Simulation summary

harmonic transition-state theory on RPBE//rev-vdW-DF2 gives adsorbed Si$_{3}$H$_{8}$ splitting into adsorbed SiH$_{3}$SiH$_{2}$ and adsorbed SiH$_{3}$ on the Si-terminated (111) facet of CoSi$_{2}$, precovered with 1.8 PF$_{3}$ nm⁻² (1.12 nm² cell) a log10 of the reactive sticking coefficient at 300 °C, neglecting site blocking by the layer of -18.2.

harmonic transition-state theory on RPBE//rev-vdW-DF2 gives O$_{2}$_ads → 2 O_ads on Rh(211) (preadsorbed acac, 1.7 nm⁻²) (1.78 nm² cell, acac: acetylacetonate) (remark: any barrier to entering the layer is left out) a log10 of the reactive sticking coefficient at 300 °C, neglecting site blocking by the layer of 0.0.

harmonic transition-state theory on RPBE//rev-vdW-DF2 predicts that SiH$_{3}$N(CH$_{3}$)$_{2}$* scission to SiH$_{2}$N(CH$_{3}$)$_{2}$* + H* over Ni-terminated δ-phase Ni$_{2}$Si (100) (lattice axes b < a < c) carrying 2.9 preadsorbed PF$_{3}$ per nm² (1.05 nm² cell) (remark: the layer rearranges into a higher form than its reference, and a lower one may exist; may be too fast, as any rise to the separated fragments isn't counted) has a log10 of the reactive sticking coefficient at 300 °C, neglecting site blocking by the layer of -2.1.

harmonic transition-state theory on rev-vdW-DF2 predicts that the surface reaction Al(CH$_{3}$CH(CH$_{2}$)CH$_{3}$)3(a) → Al(CH$_{3}$CH(CH$_{2}$)CH$_{3}$)2(a) + CH$_{3}$CH(CH$_{2}$)CH$_{3}$(a) on Al/Ni-terminated NiAl(110) with a preadsorbed CH$_{2}$CHCH$_{2}$ density of 1.8 nm⁻² (1.64 nm² cell) (remark: this method missed its lab check on clean surfaces' barriers; the barrier may be too high, as the path starts above the reactants' lowest state; the saddle has no imaginary mode on a rigid slab; the layer rearranges into a higher form than its reference, and a lower one may exist; any barrier to entering the layer is left out; may be too fast, as any rise to the separated fragments isn't counted) has a log10 of the reactive sticking coefficient at 300 °C, neglecting site blocking by the layer of -0.2.

harmonic transition-state theory on optB88-vdW//rev-vdW-DF2 gives SiH$_{2}$Cl$_{2}$* → SiHCl$_{2}$* + H* on Ta-precovered, Si-terminated TaSi$_{2}$(10$\bar{1}$2) (17.7 Ta/nm²) (1.53 nm² cell) (remark: the same calculation in rev-vdW-DF2 missed its lab check on clean surfaces' barriers; the layer has a lower arrangement that the search missed; the barrier may be far too high, as the path may not begin at the reactant's lowest pose; the saddle is mainly another motion than the bond's breaking; further bonds break past the saddle) a log10 of the reactive sticking probability at 300 °C of 0.0.

harmonic transition-state theory on r²SCAN+rVV10//rev-vdW-DF2 gives the reaction Ru(dmbd)(CO)3* → Ru(CO)3* + dmbd* on Al-terminated RuAl(100) precovered with 1.9 CH3CH(CH2)CH3 per nm² (1.61 nm² cell, dmbd: 2,3-dimethylbutadiene) (remark: the same calculation in rev-vdW-DF2 missed its lab check on clean surfaces' barriers; any barrier to entering the layer is left out; DFT didn't follow the whole path; may be too fast, as any rise to the separated fragments isn't counted) a log10 of the reactive sticking coefficient at 300 °C, neglecting site blocking by the layer of 0.0.

harmonic transition-state theory on RPBE//rev-vdW-DF2 predicts that the reaction Ru(CH3)Cp(CO)2* → Ru(CH3)(CO)2* + (Cp)* on Ru(0001) precovered with 1.9 (Cp) per nm² (1.59 nm² cell) (remark: only an estimate, as no saddle converged; may be too fast, as any rise to the separated fragments isn't counted) has a log10 of the reactive sticking coefficient at 300 °C, neglecting site blocking by the layer of -16.4.

harmonic transition-state theory on r²SCAN+rVV10//rev-vdW-DF2 gives the reaction HCl* → Cl* + H* on Si-terminated IrSi(011) (axes b < a < c) precovered with 12.7 F per nm² (1.57 nm² cell) (remark: the same calculation in rev-vdW-DF2 missed its lab check on clean surfaces' barriers; the layer has a lower arrangement that the search missed; the surface itself rearranges; counts from the reactant's rearranged layer; the search may have missed a lower arrangement of the layer; may include a further rebuilding of the surface; the layer is metastable; any barrier to entering the layer is left out; only an estimate, as no saddle converged) a log10 of the reactive sticking coefficient at 300 °C, neglecting site blocking by the layer of -0.1.